Crystal	Symmetry	Theory	Remark	E$_{f}$ [eV atom⁻¹]
rhombohedral Pb$_{4}$CdSe$_{2}$Te$_{3}$	R3m, No. 160	PBEsol	-	-0.41
ZnCd3STe3	P3m1	PET-OMat-S (machine-learned potential)	-	-0.43
orthorhombic Li-Pt-Ga compound Li$_{2}$Pt$_{2}$Ga	Immm, No. 71	r2SCAN	-	-0.65
Zr3Zn4Si2	P-62m	HSE06	-	-0.50
Pb4ZnS2Se3	R-3m	optB88-vdW	-	-0.63
monoclinic yttrium tin telluride Y$_{2}$SnTe$_{4}$	Cm, No. 8	HSE06	-	-1.25
Hg3CdS4	Amm2	PET-OMAD-S (machine-learned potential)	-	-0.30
monoclinic scandium dioxide	C2/m, No. 12	RPA@r2SCAN	-	-3.15
monoclinic YAl$_{2}$BN$_{4}$	P2/m, No. 10	PBEsol	-	-0.66
Ge2SSe3	P-1	PET-MAD-S 1.6 (machine-learned potential)	doubtful: it includes the strain energy of another functional's geometry	-0.18
trigonal manganese hafnium antimonide MnHfSb$_{2}$	P-3m1, No. 164	PBEsol	-	-0.25
monoclinic tantalum titanium oxide Ta$_{2}$TiO$_{6}$	Cm, No. 8	PBEsol	-	-2.88